Computed values

Formula  Symmetry  Functional  Remark  Result
Cs3Nb2Se11  P21/c  r2SCAN+rVV10  -  closest Nb–Se contact distance 2.35 Å; distance between nearest selenium atoms 2.36 Å; closest Cs–Se contact distance 3.50 Å
Ca2LaMg  P4mm  DFT (r2SCAN)  -  C_abs/V of a small sphere in water (400–700 nm) 35 μm²/μm³; C_abs/V of a small sphere in water (700–1350 nm) 5.4 μm²/μm³
Zr6PtIn2  P-62m  DFT (r2SCAN)  -  N(EF) 0.87 per eV per atom
Mg2NiPdGe2  Ibam  DFT (r2SCAN)  -  Ni 3d projected DOS at the Fermi level (states/eV per Ni atom) 0.80; Pd 4d projected DOS at the Fermi level (states/eV per Pd atom) 0.38; Ge 4s projected DOS at the Fermi level (states/eV per Ge atom) 0.051; Ge 4p projected DOS at the Fermi level (states/eV per Ge atom) 0.66
In3RhSc6  P2_1/m  DFT (r2SCAN)  -  per-atom electron population of the occupied Sc(3d) states 1.8; scandium 3d band centre (filled states only, Fermi level at zero) -1.61 eV; per-atom electron population of the occupied Rh(4d) states 8.4; rhodium 4d band centre (filled states only, Fermi level at zero) -2.97 eV; per-atom electron population of the occupied In(5s) states 1.2; indium 5s band centre (filled states only, Fermi level at zero) -6.00 eV
F4MnSn  I4_1md  hybrid DFT (HSE06)  -  magnitude of the largest Mn magnetic moment within atomic spheres 4.27 μ_B
AlGa5La6  Immm  DFT (r2SCAN)  -  N(EF) 0.40 per eV per atom
Ta2Te  C2/m  DFT (r2SCAN)  -  interband imaginary permittivity ε″ at 3 eV 15; interband imaginary permittivity ε″ at 5 eV 13
Cl6LiTl3  P2_1/c  r2SCAN+rVV10 shifted to the HSE06 gap  -  theoretical offset of the absorption onset above the band gap 0.37 eV; threshold energy for direct absorption of 10 per micrometer 3.77 eV; absorption coefficient at 589 nm from direct transitions 0.00 per μm; ideal solar cell efficiency for a 0.5 μm thick absorber with direct absorption only 6.2 %
Al9Nb3Ti4  P4/mmm  DFT (r2SCAN)  -  interband imaginary permittivity ε″ at 3 eV 15; interband imaginary permittivity ε″ at 5 eV 8.8
PbFe2PaO8  I-4m2  r2SCAN+U  -  closest Fe–O contact distance 1.83 Å; closest Pa–O contact distance 2.16 Å; closest Pb–O contact distance 2.17 Å
Sr3Mn4O12  P-3m1  DFT (r2SCAN)  -  Curie-Weiss temperature θCW -53 K
A15 Nb3Te  -  DFT (r2SCAN)  -  Drude plasma energy ħΩ_p 4.64 eV; root-mean-square Fermi velocity 5.52 ×10⁵ m/s; bulk resistivity × electron mean free path 12.9 ×10⁻¹⁶ Ω m²
Bi12O20Sb  I23  DFT (r2SCAN)  -  average Bader charge of Bi 1.84 e; average Bader charge of Sb 2.71 e; average Bader charge of O -1.24 e
La5AlS4  I4/m  r2SCAN+rVV10  metallic, and in good metals electrons carry most of the heat  bulk/shear modulus ratio 1.85; compressional wave velocity 4.88 km s⁻¹; sound velocity vT (shear mode) 2.73 km s⁻¹; average sound speed v_avg 3.04 km s⁻¹; ΘD 303 K; κL,min 0.64 W/mK
Cu3Pt3Zn2  Pmmm  DFT (r2SCAN)  -  reflectivity (450 nm) 58 %; reflectivity (550 nm) 59 %; reflectivity (633 nm) 62 %; reflectivity (650 nm) 63 %
AsBaBiPt2  P2_1/m  DFT (r2SCAN)  -  closest Pt–As contact distance 2.44 Å; closest Pt–Bi contact distance 2.78 Å; closest Ba–Pt contact distance 3.14 Å
Ce5O12Ta2  C2/m  hybrid DFT (HSE06)  -  theoretical electronic band gap 1.50 eV
Cu2PdSiS4  I-42m  DFT (r2SCAN)  -  lightness (L*) 38; redness (a*) -6; b* (CIELAB color) -12; CIELAB chroma 13
Cr2Ir5Ru  Amm2  DFT (r2SCAN)  -  absolute value of the spin moment μS at the Cr site (SOC included) 1.99 μ_B; absolute value of the spin moment μS at the Ru site (SOC included) 0.74 μ_B; absolute value of the spin moment μS at the Ir site (SOC included) 0.33 μ_B; net spin moment μS from a spin-orbit calculation 1.56 μB per formula unit
CoSe3TlZr  P2_1/m  r2SCAN+rVV10  -  largest on-site spin moment (sphere-integrated) 1.82 μ_B
CuO7Y4  C2/m  DFT (r2SCAN)  -  average Bader volume per Y atom 12.4 Å³; average Bader volume per Cu atom 11.4 Å³; average Bader volume per O atom 13.4 Å³
Ca3Ag3Au  R-3  DFT (r2SCAN)  -  interband imaginary permittivity ε″ at 0.5 eV 81; interband imaginary permittivity ε″ at 0.75 eV 56; interband imaginary permittivity ε″ at 1 eV 46; interband imaginary permittivity ε″ at 1.25 eV 26; interband imaginary permittivity ε″ at 1.5 eV 16; interband imaginary permittivity ε″ at 2 eV 9.7
Cr8FeS16Zn3  R3m  DFT (r2SCAN)  -  site-averaged Fe spin moment (incl. induced contributions) 4 μ_B
Ni4Ti2Zn3  C2/m  DFT (r2SCAN)  -  lightness (L*) 79; redness (a*) -2; b* (CIELAB color) 2; CIELAB chroma 2
LiSrLa3MnO8  Amm2  r2SCAN+U  -  average Bader charge of Li 0.89 e; average Bader charge of Sr 1.59 e; average Bader charge of La 2.10 e; average Bader charge of Mn 1.94 e; average Bader charge of O -1.34 e
B3TaV  Cmcm  DFT (r2SCAN)  -  average Bader volume per Ta atom 10.9 Å³; average Bader volume per V atom 9.2 Å³; average Bader volume per B atom 8.5 Å³
CsPRaSe4  P2_1/m  r2SCAN+rVV10  -  per-atom electron population of the occupied Cs(5p) states 6.0; DOS-weighted average of E − E_VBM over occupied Cs 5p states -7.86 eV; per-atom electron population of the occupied P(3p) states 3.0; per-atom electron population of the occupied Se(4p) states 4.8; DOS-weighted average of E − E_VBM over occupied Se 4p states -1.75 eV
CuGeLaN  P4/nmm  DFT (r2SCAN)  -  bulk elastic modulus 120 GPa
GaVO4  Pnc2  DFT (r2SCAN)  -  rigidity modulus 70.9 GPa; Young's modulus 190 GPa; ν 0.34; D_calc 5.24 g/cm³; incompressibility K 197 GPa; elastic anisotropy (universal index) 2.2
CuF3Rb  I4/mcm  r2SCAN+U  -  average Bader charge of Rb 0.91 e; average Bader charge of Cu 1.42 e; average Bader charge of F -0.78 e
Fe3ScTa2  P4/mmm  DFT (r2SCAN)  -  abs(CQ) for Ta 438 MHz; highest pure quadrupole resonance frequency of tantalum 93.6 MHz